Calculated properties

Ca7YPd8 [Pm-3m] by r²SCAN => calculated band gap 0.0 eV
tetragonal CaMgAg₅ [I-4m2, no. 119] by r²SCAN => calculated band gap 0.0 eV
monoclinic Sr₃CaSc₃In₄GaO₁₆ [Pm, no. 6] by HSE => calculated band gap 4.5 eV
rhombohedral In₂Ga₃O₆N [R3m, no. 160] by HSE => calculated band gap 2.4 eV
monoclinic Tl₄Si₂Te₅Se [C2, no. 5] by HSE => calculated band gap 1.0 eV
monoclinic Hf₂ZrO₆ [C2/m, no. 12] by r2SCAN0 => calculated band gap 7.5 eV
monoclinic CoAu₂AlO₄ [P2/m, no. 10] by HSE => calculated band gap 1.3 eV
tetragonal IrOs₂O₆ [P4₂/mnm, no. 136] by r²SCAN => calculated band gap 0.0 eV
monoclinic BaPtH₃ [C2/c, no. 15] by DD-r2SCANH with spin-orbit coupling => calculated band gap 2.2 eV
monoclinic MgBe₇Te₈ [C2, no. 5] by HSE => calculated band gap 2.7 eV
monoclinic YScTe₂Se₂ [P2₁/c, no. 14] by HSE => calculated band gap 1.0 eV
tetragonal LiAl₃Sb₂Te₂ [P-4m2, no. 115] by HSE => calculated band gap 2.0 eV
SnGeSe2 [R3m] by HSE06 with spin-orbit coupling => calculated band gap 0.4 eV
rhombohedral Cs₃LiF₄ [R-3c, no. 167] by HSE => calculated band gap 7.3 eV
CsVWO6 [Cc] by HSEsol => calculated band gap 4.1 eV
orthorhombic CsTmCoS₃ [Cmcm, no. 63] by HSE (remark: 4f levels left out) => calculated band gap 2.5 eV
rhombohedral TmRhZrRuTe₂ [R3m, no. 160] by r2SCAN+rVV10 (remark: 4f levels left out) => calculated band gap 0.9 eV
monoclinic AgAs₂ [P2₁/c, no. 14] by HSE => calculated band gap 0.9 eV
rhombohedral Ga₂Al₃SeI₉ [R-3, no. 148] by r²SCAN => calculated band gap 3.6 eV
monoclinic Cs₃BaZrSbTe₃ [P2₁/c, no. 14] by HSE => calculated band gap 2.2 eV
orthorhombic LaBi₂ [Cmce, no. 64] by r²SCAN => calculated band gap 0.0 eV
CuAu-ordered GaAlAs2 [P-4m2] by DD-RSH-CAM with spin-orbit coupling => calculated band gap 1.9 eV
monoclinic GaAl(H₂S)BrCl₅·H₂O [P2₁, no. 4] by r2SCAN+rVV10 => calculated band gap 4.7 eV
monoclinic K₂Be₂Si₃O₉ [P2₁/c, no. 14] by HSE => calculated band gap 6.7 eV
orthorhombic Mg₂AsP [P2₁2₁2₁, no. 19] by r²SCAN => calculated band gap 1.5 eV
tetragonal GaBP₂ [I-42d, no. 122] by G0W0 with spin-orbit coupling => calculated band gap 1.8 eV
rhombohedral In₃BrCl₃ [R3c, no. 161] by r2SCAN+rVV10 => calculated band gap 0.0 eV
zinc-blende AlAs [F-43m] by HSE => calculated band gap 2.1 eV [measured: band gap = 2.23 eV (zincblende, 0 K)]
cubic HfOSe [P2₁3, no. 198] by HSE => calculated band gap 3.4 eV
SrIr2O6 [C2/m] by r²SCAN => calculated band gap 0.3 eV
AlGe8Sb [R3m] by HSE => calculated band gap 0.3 eV
monoclinic Al₂VO₅ [C2/c, no. 15] by HSE => calculated band gap 3.2 eV